Simulation summary

When a substitutional rhodium impurity (RhC) in cubic diamond (carbon) (total magnetization (μB): 0 for q = +1, 1 for q = 0) is calculated with r2SCAN meta-GGA, the configuration coordinate displacement ΔQ for the +1/0 transition is 1.37 amu^½ Å and the max. atomic displacement, +1/0 is 0.13 Å. We ran HSE06 hybrid DFT on Al on Si's site next to Al on Si's site in diamond cubic Si (Fd-3m) (net spin 0 μB at charge 0 and 1 μB at charge -1) and found that its configuration coordinate displacement ΔQ for the 0/-1 transition is 1.63 amu^½ Å and its max. atomic displacement, 0/-1 is 0.18 Å. When the vacancy–tungsten complex (VO–WHf) in monoclinic hafnia (O site surrounded by 4 Hf atoms averaging 2.20 Å away, m_tot(q = +2) = 2 μB, m_tot(q = +1) = 1 μB, q = +2 not in its ground-state configuration) is calculated with HSE06 hybrid DFT, the configuration coordinate displacement ΔQ for the +2/+1 transition is 3.63 amu^½ Å and the max. atomic displacement, +2/+1 is 0.16 Å. We ran HISS on the zirconium–gallium complex (ZrSi–GaSi) in low quartz (silica) (M_tot = 2 μ_B at q = +1, M_tot = 1 μ_B at q = 0, metastable state at q = 0) (remark: it has rearranged away from the named sites; the same atoms are lower as another defect) and found that its configuration coordinate displacement ΔQ for the +1/0 transition is 14.27 amu^½ Å and its max. atomic displacement, +1/0 is 1.27 Å. When the fluorine–fluorine complex (F_i–F_C) in 4H-silicon carbide (No. 186) (quasi-cubic C site, spin moment 1 μB in charge state +1 and 0 μB in charge state 0) is calculated with HSE06 hybrid DFT, the configuration coordinate displacement ΔQ for the +1/0 transition is 0.44 amu^½ Å and the max. atomic displacement, +1/0 is 0.03 Å. We ran HISS on antisite silicon on the hafnium sublattice (SiHf) in hafnon (hafnium silicate) (total magnetization (μB): 1 for q = -1, 0 for q = -2) and found that its configuration coordinate displacement ΔQ for the -1/-2 transition is 2.29 amu^½ Å and its max. atomic displacement, -1/-2 is 0.19 Å. We ran HSE06 hybrid DFT on interstitial F near the interface of amorphous Al2O3 on amorphous InGaZn4O7 (7.0 Å into the amorphous InGaZn4O7 from interface 1, bonded to 1 In + 1 Zn at charge +1, bonded to 1 In + 1 Zn at charge -1) (remark: one site in one model; a metastable level; the glass itself may hold the carrier; involves a charge at which the stack's own anions bond to each other; this method missed its lab check; includes rebonding) and found that its configuration coordinate displacement ΔQ for the +1/0 transition is 6.8 amu^½ Å. When interstitial H near the interface of amorphous Y2O3 on amorphous SiO2 (3.9 Å into the amorphous SiO2 from interface 1, bonded to 1 O at charge +1, bonded to 1 Si at charge -1) is calculated with HSE06 hybrid DFT (remark: one site in one model; a metastable level; its depth differs with its charge; this method missed its lab check; includes rebonding), the configuration coordinate displacement ΔQ for the 0/-1 transition is 10.3 amu^½ Å. We ran r2SCAN meta-GGA on Pt on Al's site in wurtzite AlN (P63mc) (net spin 2 μB at charge -1 and 1 μB at charge -2) and found that its configuration coordinate displacement ΔQ for the -1/-2 transition is 4.65 amu^½ Å and its max. atomic displacement, -1/-2 is 0.31 Å. We ran HISS on an osmium dopant on an indium site (OsIn) in bixbyite indium(III) oxide (No. 206) (In site, CN = 6 (O), d_avg = 2.18 Å, M = 3 μB (q = +2), 2 μB (q = +1)) and found that its configuration coordinate displacement ΔQ for the +2/+1 transition is 1.61 amu^½ Å and its max. atomic displacement, +2/+1 is 0.11 Å. We ran r2SCAN meta-GGA on an iron dopant on a magnesium site (FeMg) in B1 magnesium oxide (total magnetization (μB): 5 for q = +1, 4 for q = 0) and found that its configuration coordinate displacement ΔQ for the +1/0 transition is 1.08 amu^½ Å and its max. atomic displacement, +1/0 is 0.11 Å. We ran r2SCAN meta-GGA on Ge on Si's site next to Ge on Si's site in beta-Si3N4 (P63/m) (net spin 1 μB at charge -1 and 0 μB at charge -2, in a metastable form at charge -2) (remark: one charge is never the lowest (negative U)) and found that its configuration coordinate displacement ΔQ for the -1/-2 transition is 2.95 amu^½ Å and its max. atomic displacement, -1/-2 is 0.50 Å. We ran HISS on a selenium dopant on an oxygen site (SeO) in monoclinic zirconium dioxide (O site, CN = 3 (Zr), d_avg = 2.09 Å, M = 1 μB (q = +1), 0 μB (q = 0)) (remark: it has rearranged away from the named sites; one charge is never the lowest (negative U)) and found that its configuration coordinate displacement ΔQ for the +1/0 transition is 3.15 amu^½ Å and its max. atomic displacement, +1/0 is 0.28 Å. We ran HSE06 hybrid DFT on the oxygen–tungsten complex (O_i–W_In) in InGaZnO4 (IGZO) (No. 10) (cation-ordered structure, In site coordinated by 6 O, average distance 2.19 Å, total magnetic moment 1 μB for q = +2 and 0 μB for q = +1, metastable configuration for q = +2) (remark: one charge is never the lowest (negative U)) and found that its configuration coordinate displacement ΔQ for the +2/+1 transition is 5.53 amu^½ Å and its max. atomic displacement, +2/+1 is 0.33 Å. We ran HISS on the aluminum self-interstitial (Al_i) in sapphire (aluminum oxide) (M_tot = 1 μ_B at q = 0, M_tot = 0 μ_B at q = -1, metastable state at q = 0) and found that its configuration coordinate displacement ΔQ for the 0/-1 transition is 1.82 amu^½ Å and its max. atomic displacement, 0/-1 is 0.21 Å. When a phosphorus dopant on an oxygen site (PO) in monoclinic gallium(III) oxide (O site, CN = 3 (Ga), d_avg = 1.91 Å, M = 1 μB (q = 0), 0 μB (q = -1)) is calculated with r2SCAN meta-GGA (remark: one charge is never the lowest (negative U)), the configuration coordinate displacement ΔQ for the 0/-1 transition is 3.17 amu^½ Å and the max. atomic displacement, 0/-1 is 0.24 Å. We ran HSE06 hybrid DFT on the sulfur–boron complex (SGe–BGe) in germanium-I (total magnetization (μB): 0 for q = +1, 1 for q = 0) and found that its configuration coordinate displacement ΔQ for the +1/0 transition is 3.51 amu^½ Å and its max. atomic displacement, +1/0 is 0.25 Å. We ran r2SCAN meta-GGA on P on O's site in wurtzite ZnO (P63mc) (net spin 1 μB at charge +6 and 0 μB at charge +5) (remark: it has rearranged away from the named sites; the same atoms are lower as another defect; an unsure charge correction; one charge would lose its carrier to a band) and found that its configuration coordinate displacement ΔQ for the +6/+5 transition is 9.00 amu^½ Å and its max. atomic displacement, +6/+5 is 0.64 Å. We ran HSE06 hybrid DFT on Cd on Ge's site in rutile GeO2 (P42/mnm) (net spin 1 μB at charge -1 and 0 μB at charge -2) and found that its configuration coordinate displacement ΔQ for the -1/-2 transition is 0.96 amu^½ Å and its max. atomic displacement, -1/-2 is 0.06 Å. When a rhodium dopant on a gallium site (RhGa) in cubic gallium arsenide (total magnetization (μB): 0 for q = +2, 1 for q = +1) is calculated with HISS (remark: one charge would lose its carrier to a band), the configuration coordinate displacement ΔQ for the +2/+1 transition is 2.66 amu^½ Å and the max. atomic displacement, +2/+1 is 0.13 Å. When a normal Ge-Si bond close to the Ge(001)/SiO2 interface (a-SiO2 side, 0.2 Å from interface 2, local coordination 2 Ge + 1 O + 1 Si) is calculated with HSE06 hybrid DFT (remark: one site in one model; one charge is only metastable; includes a wider rearrangement of the stack; the defect moves or rebonds away from this site; not converged with the cell's size; this method missed its lab check; includes rebonding), the configuration coordinate displacement ΔQ for the +2/+1 transition is 8.8 amu^½ Å. We ran HISS on the fluorine–phosphorus complex (F_i–P_N) in hexagonal gallium nitride (total magnetization (μB): 1 for q = 0, 0 for q = -1) (remark: one charge is never the lowest (negative U)) and found that its configuration coordinate displacement ΔQ for the 0/-1 transition is 2.19 amu^½ Å and its max. atomic displacement, 0/-1 is 0.23 Å. When an iron dopant on a silicon site (FeSi) in sinoite (disilicon dinitride oxide) (total magnetization (μB): 5 for q = -1, 4 for q = -2) is calculated with HSE06 hybrid DFT, the configuration coordinate displacement ΔQ for the -1/-2 transition is 1.46 amu^½ Å and the max. atomic displacement, -1/-2 is 0.19 Å. We ran HISS on vanadium (V, which isn't a vacancy) on Y's site in cubic Y2O3 (Ia-3) (on the Y site with 6 O neighbours at a mean 2.28 Å, net spin 1 μB at charge +1 and 2 μB at charge 0) and found that its configuration coordinate displacement ΔQ for the +1/0 transition is 1.67 amu^½ Å and its max. atomic displacement, +1/0 is 0.21 Å.